| compound | symmetry | system | functional | remark | result | measured |
|---|---|---|---|---|---|---|
| willemite-II Si3N4 | I-43d | gallium atom occupying a silicon lattice site, 1 in 12 | MACE-MPA-0 (machine-learned potential) | - | substitution energy 2.54 eV | - |
| CrVP2Se8 | C2 | two-dimensional crystal, 2 layers | HSE06 | - | maximum site-projected spin moment 3.206 μB | - |
| AlScY2N4(11-20) | R-3m | 8.2 Å film | PBE | - | E_vac − E_CBM 2.53 eV | - |
| PbCa2BaO | P4/mmm | - | PW91 | doubtful: it includes the strain energy of another functional's geometry | formation energy from the elements -1.44 eV atom⁻¹ | - |
| rocksalt ThN | - | bromine atom occupying a nitrogen lattice site, 1 in 16 | PBEsol | - | electronic density of states near the Fermi level (within about 0.4 eV) 0.425 states/eV per atom | - |
| Ta3TiC3(11-20) | R3m | 7.7 Å film | PET-MAD-S 1.6 (machine-learned potential) | - | surface energy γ 3.71 J m⁻² | - |
| AlP3O9 | Cc | - | MACE-MPA-0 (machine-learned potential) | - | bulk modulus 70 GPa | - |
| ilmenite-type SnMgO3(0001) | R-3 | 4.7 Å film | rigid-ion Morse (force field) | - | surface energy γ 0.92 J m⁻² | - |
| ScTaS6 | Pm | - | SevenNet-l3i5+D3(BJ) (machine-learned potential) | - | formation energy from the elements -1.13 eV atom⁻¹ | - |
| Nb2Ta2Sr2Ba3O15 | P3m1 | - | r2SCAN | - | theoretical E_gap 3.67 eV | - |
| CoNiO2 | R-3m | - | PBEsol | - | volume 9.3 Å3/atom | - |
| VMnC2 | P-6m2 | - | LDA | - | theoretical E_gap 0.00 eV | - |
| BiKS2(11-20) | R-3m | 8.3 Å film | PBE | - | IP 4.49 eV | - |
| InScYN3 | P3m1 | neutral scandium monovacancy, 24-atom cell, from the pure elements | SevenNet-l3i5 (machine-learned potential) | - | ΔEf 7.95 eV | - |
| ReMo4(100) | C2/m | 19.1 Å film | PBE | - | electronic density of states near the Fermi level (within about 0.2 eV) 0.837 states/eV per atom | - |
| WS2 | - | neutral sulfur monovacancy in a sheet, 36-atom cell | PBE | - | out-of-plane distance between the outermost atoms 3.260 Å; average displacement of first-nearest-neighbor atoms away from the defect site -0.021 Å; largest displacement of a host atom 0.093 Å | - |
| HfZrSiGeO8 | I-4 | - | PBE | doubtful: it includes the strain energy of another functional's geometry | formation energy from the elements -2.81 eV atom⁻¹ | - |
| PdK2Cl4 | P4/mmm | - | revPBE | - | formation energy from the elements -1.50 eV atom⁻¹ | formation enthalpy -1095 kJ/mol (298 K) |
| α-PtO2 | P6_3mc | two-dimensional crystal, 1 layer | PBE0@PBE | - | theoretical Eg (direct) 4.464 eV | - |
| Fe3Co2Al | P4/mmm | neutral Fe vacancy (8-fold site), 24-atom cell, from the pure elements | PBEsol | - | ΔEf 1.69 eV | - |
| Al2CoO4 spinel | - | copper atom occupying a cobalt lattice site, 1 in 8 | PBEsol | doubtful: the moment doesn't fit the electron count, so bands are partly filled on this k-mesh | net spin magnetization integrated over the cell 2.646 μB; maximum site-projected spin moment 2.354 μB | - |
| rocksalt PbTe(001) | - | 9.6 Å film | LDA | doubtful: it includes the strain energy of another functional's geometry | surface energy γ 0.33 J m⁻² | - |
| TaHfC2(110) | P4/mmm | 9.0 Å film | PET-OMAD-S (machine-learned potential) | - | surface energy γ 1.75 J m⁻² | - |
| SnZrGeSiO8 | P-1 | - | PBEsol | doubtful: the cell and its end members may not have kept one structure | mixing enthalpy with respect to P-1 SnGe2SiO8 and P-1 Zr2SnSiO8 0.783 meV per atom | - |
| NaAuCu2Hg2I8 | F222 | - | PBE | - | crystal density 5.387 g/cm³; mean NN distance 2.713 Å; length of lattice vector a 12.60 Å; unit cell dimension b 12.89 Å; length of lattice vector c 13.39 Å; average nearest-neighbor distance around Au (CN = 4) 2.848 Å | - |
| Sn4Pd(001) | Ccce | 9.8 Å film | r2SCAN | - | electronic density of states near the Fermi level (within about 0.2 eV) 0.538 states/eV per atom | - |
| ScAlBr4Cl2 | P-1 | - | HSE06 | doubtful: it includes the strain energy of another functional's geometry | mixing enthalpy with respect to R-3 ScAlCl6 and R-3 ScAlBr6 8.711 meV per atom | - |
| CsCl-type AlIr | - | - | WC | doubtful | electronic density of states near the Fermi level (within about 0.4 eV) 0.257 states/eV per atom | - |
| Al2GaInO6 | R3 | - | LDA | - | hole effective mass mh* harmonically averaged over directions 1.680 m_0; mixing enthalpy with respect to R3c GaAlO3 and R3c InAlO3 17.05 meV per atom | - |
| CoRu6Mo3 | P3m1 | chromium atom occupying a molybdenum lattice site (site 1 of 3), 11.1% Cr | PBEsol | - | length of lattice vector a 2.702 Å; length of lattice vector c 21.49 Å; ⟨dNN⟩ (dopant site, 12-fold coordination) 2.720 Å; ΔV/V (per-atom volumes) -0.897 % | - |
| SnTiZrSe6 | Cm | two-dimensional crystal, 2 layers | PBE+D3(BJ) | doubtful: the gap is so narrow that the bands may be crossed or inverted | theoretical E_gap 0.04 eV | - |
| SnSi7 | Cmm2 | (010) surface, 9.5 Å film, hydrogen-capped | PBEsol | - | E_vac − E_CBM 3.89 eV | - |